Simulation summary

monolayer SnSSe on monolayer SnS2, S-Sn-Se from the bottom, in AbC BcA stacking, stacking notation starts at the bottom, capitals mark anions, common in-plane lattice imposed on the layers by optB86b-vdW (remark: not checked against measurements; sensitive to the choice of valence shells) -> energy difference ΔE from the AbC AbC configuration 19.79 meV per unit cell, interlayer separation measured between the facing planes of atoms 3.022 Å
In-Ga-Zn oxide (amorphous, 1:1:2 metal atomic ratio), O atom (bonded to 1 In and 3 Zn; 3.02 Å from the defect) at an O vacancy holding one H (charge -1; as H on metal; the missing O was bonded to 1 In, 1 Ga and 2 Zn; nearest metals In at 2.0 Å, Zn at 2.0 Å, Zn at 2.1 Å, Ga at 2.2 Å and Zn at 3.4 Å) by HSE06 on r2SCAN geometries (remark: such values missed their lab check; a learned potential made the glass; metals trap two of the electrons, and in HSE06 such forms are almost never as stable as charge +1) -> ¹⁷O NMR quadrupolar coupling parameter C_Q 4.25 MHz
antiferrodistortive SrTiO3, Tc_Ti, charge 0, spin 3/2, about C1 symmetry, nucleus: Ti with 6 O at 1.88 to 2.05 Å, 3.9 Å from the atom with the most spin, mean of 3 alike by r2SCAN on HSE06 geometries (remark: hardly checked against measurements for such a metal; some of the distortion may be the host's own; in a test radical the isotropic part was over 25% off the all-electron value) -> A_iso(⁴⁷Ti) 0.78 MHz, ⁴⁷Ti anisotropic hyperfine coupling b (A∥ = a + 2b) -0.10 MHz
amorphous In-Ga-O with In:Ga = 3:1, In atom (bonded to 5 O; 3.55 Å from the defect) at interstitial H (charge -1; as a hydroxyl; nearest metals In at 2.6 Å, In at 2.6 Å, In at 2.9 Å, In at 3.2 Å and In at 3.5 Å) by r2SCAN meta-GGA (remark: not checked against measurements; a learned potential made the glass; metals trap two of the electrons, and in HSE06 such forms are almost never as stable as charge +1; without the cell's charged background, about 0.2 eV higher per unit of positive charge; with the core hole its sign may differ) -> ΔEB(In 1s, initial state) with respect to the pristine-film In average 0.32 eV, In 1s BE shift (initial state only, same atom, defective minus pristine) 0.49 eV
gaseous SbH2, name: antimony dihydride by binary-encounter-Bethe (BEB) theory on G0W0 levels//ωB97X-D3(BJ) (remark: not checked against measurements) -> Maxwellian EII rate coefficient at kT_e = 2 eV 4.1e-16 m³/s, Maxwellian EII rate coefficient at kT_e = 3 eV 2.7e-15 m³/s, Maxwellian EII rate coefficient at kT_e = 5 eV 1.4e-14 m³/s, Maxwellian EII rate coefficient at kT_e = 10 eV 5.8e-14 m³/s
SiH2Cl/Cl-covered δ-Ni2Si(100) (b < a < c, Ni-terminated, 5.7 Cl/nm²), cell cross-section 1.05 nm^2 by rev-vdW-DF2 -> total net Bader charge summed over the adsorbate atoms 0.16 e, work function change upon adsorption, ΔΦ -0.30 eV, highest-frequency harmonic mode of the adsorbate 2185 cm⁻¹
Ni2Al3 (space group P-3m1), Br at a vacancy trap on the Al sublattice, most favorable of the nonequivalent Al sites, Br surrounded by 5 Ni and 3 Al, counting the cost of creating the vacancy, chemical potentials of Br from gaseous Br2 and of Al from its elemental phase by PBEsol on rescaled r2SCAN geometries (remark: not checked against measurements) -> solution energy without ZPE correction 2.65 eV, zero-point-corrected dissolution energy (zero-point term from r²SCAN) 2.66 eV
gas-phase ligand exchange Ni(CH2CHCH2)Cp + Al(C2H5)3 → Ni(C2H5)Cp + Al(CH2CHCH2)(C2H5)2 by r2SCAN-D4//ωB97X-D3(BJ) (remark: not checked against measurements; spin-contaminated) -> H(TS) − ΣH(isolated starting reactants) at 298 K for step 1 of 2 on the singlet path 35.7 kJ mol⁻¹